1. Ir6Ni5W (No. 71): DFT-r2SCAN unscreened plasma frequency 4.15 eV, r.m.s. Fermi speed 3.20 ×10⁵ m/s, λ × ρ_0 9.92 ×10⁻¹⁶ Ω m², smallest principal plasma frequency 3.83 eV, largest principal value of ω_p 4.47 eV, ρλ product along the best axis 8.52 ×10⁻¹⁶ Ω m²
2. PbPdYb (No. 189): DFT-r2SCAN unscreened plasma frequency 2.72 eV, r.m.s. Fermi speed 2.58 ×10⁵ m/s, λ × ρ_0 19.8 ×10⁻¹⁶ Ω m², smallest principal plasma frequency 2.50 eV, largest principal value of ω_p 3.12 eV, ρλ product along the best axis 17.3 ×10⁻¹⁶ Ω m²
3. GaIn4Mg3 (No. 139): DFT-r2SCAN unscreened plasma frequency 7.49 eV, r.m.s. Fermi speed 11.6 ×10⁵ m/s, λ × ρ_0 10.8 ×10⁻¹⁶ Ω m², smallest principal plasma frequency 6.08 eV, largest principal value of ω_p 8.10 eV, ρλ product along the best axis 9.45 ×10⁻¹⁶ Ω m²
4. InNi4Sb (No. 63): DFT-r2SCAN unscreened plasma frequency 3.24 eV, r.m.s. Fermi speed 3.12 ×10⁵ m/s, λ × ρ_0 17.0 ×10⁻¹⁶ Ω m², smallest principal plasma frequency 2.65 eV, largest principal value of ω_p 3.62 eV, ρλ product along the best axis 14.0 ×10⁻¹⁶ Ω m²
5. Al2CaPdPt (No. 129): DFT-r2SCAN unscreened plasma frequency 4.85 eV, r.m.s. Fermi speed 6.12 ×10⁵ m/s, λ × ρ_0 13.7 ×10⁻¹⁶ Ω m², smallest principal plasma frequency 4.01 eV, largest principal value of ω_p 5.21 eV, ρλ product along the best axis 11.6 ×10⁻¹⁶ Ω m²
6. AuPd8Sc2 (No. 12): DFT-r2SCAN unscreened plasma frequency 4.22 eV, r.m.s. Fermi speed 5.56 ×10⁵ m/s, λ × ρ_0 16.5 ×10⁻¹⁶ Ω m², smallest principal plasma frequency 3.87 eV, largest principal value of ω_p 4.76 eV, ρλ product along the best axis 13.3 ×10⁻¹⁶ Ω m²
7. Ba2CuPd (No. 160): r²SCAN+rVV10 unscreened plasma frequency 3.43 eV, r.m.s. Fermi speed 4.07 ×10⁵ m/s, λ × ρ_0 18.5 ×10⁻¹⁶ Ω m², smallest principal plasma frequency 3.12 eV, largest principal value of ω_p 3.57 eV, ρλ product along the best axis 17.3 ×10⁻¹⁶ Ω m²
8. Nb2SnTa (No. 123): DFT-r2SCAN unscreened plasma frequency 3.90 eV, r.m.s. Fermi speed 3.94 ×10⁵ m/s, λ × ρ_0 13.7 ×10⁻¹⁶ Ω m², smallest principal plasma frequency 3.31 eV, largest principal value of ω_p 4.16 eV, ρλ product along the best axis 12.4 ×10⁻¹⁶ Ω m²
9. CHfSbZr (No. 187): DFT-r2SCAN unscreened plasma frequency 4.77 eV, r.m.s. Fermi speed 5.84 ×10⁵ m/s, λ × ρ_0 13.1 ×10⁻¹⁶ Ω m², smallest principal plasma frequency 3.44 eV, largest principal value of ω_p 5.31 eV, ρλ product along the best axis 10.6 ×10⁻¹⁶ Ω m²
10. UB2C (R-3m): DFT-r2SCAN unscreened plasma frequency 1.82 eV, r.m.s. Fermi speed 2.30 ×10⁵ m/s, λ × ρ_0 38.0 ×10⁻¹⁶ Ω m², smallest principal plasma frequency 1.73 eV, largest principal value of ω_p 1.86 eV, ρλ product along the best axis 37.1 ×10⁻¹⁶ Ω m²
11. Au4IrZn5 (No. 123): DFT-r2SCAN unscreened plasma frequency 7.06 eV, r.m.s. Fermi speed 11.0 ×10⁵ m/s, λ × ρ_0 11.3 ×10⁻¹⁶ Ω m², smallest principal plasma frequency 6.52 eV, largest principal value of ω_p 7.31 eV, ρλ product along the best axis 10.4 ×10⁻¹⁶ Ω m²
12. Ge3La4 (No. 220): DFT-r2SCAN unscreened plasma frequency 0.46 eV, r.m.s. Fermi speed 3.56 ×10⁵ m/s, λ × ρ_0 909 ×10⁻¹⁶ Ω m²